Calculated properties

| Compound | System | Functional | Remark | Result |
|---|---|---|---|---|
| Zn-substituted perovskite BaTiO3 (1 Zn on Ba sites per 8 formula units) | stress-free, space group P4mm, pseudocubic axes a ≤ b ≤ c, single domain at 0 K and fixed strain | DFT (PBEsol) | the same calculation in r2SCAN+rVV10 missed its lab check; the cell is polar, so this may be a frozen ferroelectric's response | effective k value along b over ±1 MV/cm 118; ΔP_b from 0 to 1 MV/cm (E ∥ b) 10.35 μC/cm2; ESD at 1 MV/cm along b 4.43 J/cm³ |
| anatase-type TiO2 containing 1 interstitial Li and 1 Ti-site In for every 16 formula units | lowest arrangement found, stress-free, space group P1, the ideal anatase cell's axes a ≤ b, single domain at 0 K and fixed strain | DFT (PBEsol) | the same calculation in r2SCAN+rVV10 missed its lab check; functionals give different space groups; seems to include a switch that may be irreversible; the cell is polar, so this may be a frozen ferroelectric's response | effective k value along b over ±1 MV/cm 90.4; induced polarisation along the b axis at 1 MV/cm, in the stiffer sense 6.05 μC/cm2; volumetric capacitive energy density at 1 MV cm⁻¹ along b, for the field sign giving the smaller induced polarization 2.83 J/cm³; induced polarization ΔP at E = 1 MV/cm in the more polarizable sense of b 9.79 μC/cm2; W_st (1 MV/cm, E ∥ b, softer sense) 2.93 J/cm³ |
| BaZrO3 in the perovskite structure with 1 H_i and 1 Zr-site Y per 8 f.u. | lowest arrangement found, stress-free, space group P1, pseudocubic axes a ≤ b ≤ c, single domain at 0 K and fixed strain | r2SCAN+rVV10 with PBEsol's Born charges and ε∞ | not checked against measurements; the cell is polar, so this may be a frozen ferroelectric's response | effective k value along b over ±1 MV/cm 51.9; induced polarisation along the b axis at 1 MV/cm, in the stiffer sense 4.45 μC/cm2; volumetric capacitive energy density at 1 MV cm⁻¹ along b, for the field sign giving the smaller induced polarization 2.20 J/cm³; induced polarization ΔP at E = 1 MV/cm in the more polarizable sense of b 4.56 μC/cm2; W_st (1 MV/cm, E ∥ b, softer sense) 2.28 J/cm³ |
| RP-phase Sr4Zr3O10 | (001) film at +2% biaxial strain, space group P21/c, the ideal Ruddlesden-Popper cell's axes a ≤ b, single domain at 0 K and fixed strain | DFT (PBEsol) | not checked against measurements; the Ruddlesden-Popper cell can't hold tilts that may lower it | relative permittivity normal to the film between −1 and +1 MV/cm 20.6; through-thickness polarization induced by a 1 MV/cm field 1.73 μC/cm2; stored energy density at an out-of-plane field of 1 MV/cm 0.87 J/cm³ |
| perovskite cell of 8 BaTiO3 units with co-substitution of 1 Ba by Na and 1 Ti by Nb | one quasi-random cell, stress-free, space group R3m, pseudocubic axes a ≤ b ≤ c, single domain at 0 K and fixed strain | DFT (LDA) | the same calculation in r2SCAN+rVV10 missed its lab check; seems to include a switch that may be irreversible; the cell is polar, so this may be a frozen ferroelectric's response | ε_r along c between E = −1 and +1 MV/cm 250; induced polarization P_ind at E = 1 MV/cm (along c, stiffer polarity) 5.72 μC/cm2; electrostatic energy density stored under a c-axis field of 1 MV/cm in the stiffer sense 2.68 J/cm³; electric polarisation induced by a 1 MV/cm field in the more polarisable sense of the c axis 38.31 μC/cm2; energy storage density at 1 MV/cm in the softer direction along the c axis 7.25 J/cm³ |
| perovskite cell of 8 BaTiO3 units with co-substitution of 1 Ba by Y and 1 Ti by Al | one quasi-random cell, stress-free, space group Cm, pseudocubic axes a ≤ b ≤ c, single domain at 0 K and fixed strain | DFT (LDA) | the same calculation in r2SCAN+rVV10 missed its lab check; the cell is polar, so this may be a frozen ferroelectric's response | effective k value along b over ±1 MV/cm 158; induced polarisation along the b axis at 1 MV/cm, in the stiffer sense 10.03 μC/cm2; volumetric capacitive energy density at 1 MV cm⁻¹ along b, for the field sign giving the smaller induced polarization 4.39 J/cm³; induced polarization ΔP at E = 1 MV/cm in the more polarizable sense of b 17.81 μC/cm2; W_st (1 MV/cm, E ∥ b, softer sense) 6.26 J/cm³ |
| MgO (rock salt) with 2 of Mg substituted by Hf plus 2 Mg-site vacancies in 16 formula units | lowest arrangement found, stress-free, space group C2/m, pseudocubic axes a ≤ b ≤ c, single domain at 0 K and fixed strain | DFT (PBEsol) | not checked against measurements; r2SCAN+rVV10 misses the rise in permittivity seen in real (Be,Mg)O films | ε_r along c between E = −1 and +1 MV/cm 14.2; ΔP_c at 1 MV/cm 1.17 μC/cm2; c-axis energy storage density (ESD) at 1 MV/cm 0.59 J/cm³ |
| Ruddlesden-Popper Sr4Ti3O10 with 2 K_Sr + 2 Ta_Ti in a supercell of 2 formula units | lowest arrangement found, stress-free, space group C2, the ideal Ruddlesden-Popper cell's axes a ≤ b, single domain at 0 K and fixed strain | DFT (PBEsol) | the same calculation in r2SCAN+rVV10 missed its lab check; the Ruddlesden-Popper cell can't hold tilts that may lower it; the cell is polar, so this may be a frozen ferroelectric's response | large-signal ε_r (E ∥ a, ±1 MV/cm) 118; induced polarization along the a axis at E = 1 MV/cm 10.38 μC/cm2; energy stored per unit volume at 1 MV/cm in the a direction 4.23 J/cm³ |
| anatase TiO2 co-doped with 1 Ga and 1 Sb on Ti sites per 16 formula units | lowest arrangement found, stress-free, space group Pm, the ideal anatase cell's axes a ≤ b, single domain at 0 K and fixed strain | DFT (PBEsol) | the same calculation in r2SCAN+rVV10 missed its lab check | effective k value along b over ±1 MV/cm 55.0; induced polarisation along the b axis at 1 MV/cm, in the stiffer sense 4.76 μC/cm2; volumetric capacitive energy density at 1 MV cm⁻¹ along b, for the field sign giving the smaller induced polarization 2.37 J/cm³; induced polarization ΔP at E = 1 MV/cm in the more polarizable sense of b 4.81 μC/cm2; W_st (1 MV/cm, E ∥ b, softer sense) 2.40 J/cm³ |
| perovskite-type BaTiO3/BaZrO3 superlattice with (001) interfaces | 2 and 2 cation planes in turn, stress-free, space group Pnc2, pseudocubic axes a ≤ b, single domain at 0 K and fixed strain | DFT (PBEsol) | the same calculation in r2SCAN+rVV10 missed its lab check; the cell is polar, so this may be a frozen ferroelectric's response | k value normal to the layers between fields of ±1 MV/cm 60.2; P(1 MV/cm) − P(0) normal to the layers 5.25 μC/cm2; energy storage density at 1 MV/cm perpendicular to the layers 2.59 J/cm³ |
| perovskite SrZrO3 with 4 Hf for Zr in 8 formula units | one quasi-random cell, stress-free, space group P-1, pseudocubic axes a ≤ b ≤ c, single domain at 0 K and fixed strain | r2SCAN+rVV10 with PBEsol's Born charges and ε∞ | not checked against measurements | large-signal ε_r (E ∥ a, ±1 MV/cm) 31.6; induced polarization along the a axis at E = 1 MV/cm 2.71 μC/cm2; energy stored per unit volume at 1 MV/cm in the a direction 1.34 J/cm³ |
| rock-salt BaO supercell with 2 of its 16 Ba atoms replaced by Ca | one quasi-random cell, stress-free, space group Fmmm, pseudocubic axes a ≤ b ≤ c, single domain at 0 K and fixed strain | r2SCAN+rVV10 with PBEsol's Born charges and ε∞ | not checked against measurements; functionals disagree on whether it's polar; its symmetry isn't settled | ε_r along c between E = −1 and +1 MV/cm 93.0; ΔP_c at 1 MV/cm 8.15 μC/cm2; c-axis energy storage density (ESD) at 1 MV/cm 2.10 J/cm³ |
| Ruddlesden-Popper Ba5Sn4O13 | stress-free, space group I4/mmm, the ideal Ruddlesden-Popper cell's axes a ≤ b, single domain at 0 K and fixed strain | r2SCAN+rVV10 with PBEsol's Born charges and ε∞ | not checked against measurements | effective k value along b over ±1 MV/cm 18.4; ΔP_b from 0 to 1 MV/cm (E ∥ b) 1.54 μC/cm2; ESD at 1 MV/cm along b 0.77 J/cm³ |
| perovskite cell of 8 BaTiO3 units with co-substitution of 1 Ti by Zn and 2 Ba by La | lowest arrangement found, stress-free, space group Cm, pseudocubic axes a ≤ b ≤ c, single domain at 0 K and fixed strain | r2SCAN+rVV10 with PBEsol's Born charges and ε∞ | this method missed its lab check; seems to include a switch that may be irreversible; the cell is polar, so this may be a frozen ferroelectric's response | large-signal ε_r (E ∥ a, ±1 MV/cm) 186; induced polarization along the a axis at 1 MV/cm for the stiffer field polarity 10.23 μC/cm2; volumetric energy density on charging to 1 MV cm⁻¹ in the dielectrically stiffer sense along a 4.09 J/cm³; induced polarization P_ind (1 MV/cm, E ∥ a, softer sense) 22.46 μC/cm2; W_st (1 MV/cm, E ∥ a, softer sense) 4.68 J/cm³ |
| BaZrO3 perovskite (2 Na_Ba + 1 O vacancy per 8 f.u.) | lowest arrangement found, stress-free, space group Pmm2, pseudocubic axes a ≤ b ≤ c, single domain at 0 K and fixed strain | DFT (LDA) | not checked against measurements; the field probably drives it into or near another form; the cell is polar, so this may be a frozen ferroelectric's response; its symmetry isn't settled | effective k value along b over ±1 MV/cm 85.0; ΔP_b from 0 to 1 MV/cm (E ∥ b) 7.44 μC/cm2; ESD at 1 MV/cm along b 3.63 J/cm³ |
| RP-phase Ba4Ti3O10 | (001) film at 0% biaxial strain, space group Fmm2, the ideal Ruddlesden-Popper cell's axes a ≤ b, single domain at 0 K and fixed strain | r2SCAN+rVV10 with PBEsol's Born charges and ε∞ | this method missed its lab check; the cell is polar, so this may be a frozen ferroelectric's response | relative permittivity normal to the film between −1 and +1 MV/cm 37.9; through-thickness polarization induced by a 1 MV/cm field 3.27 μC/cm2; stored energy density at an out-of-plane field of 1 MV/cm 1.63 J/cm³ |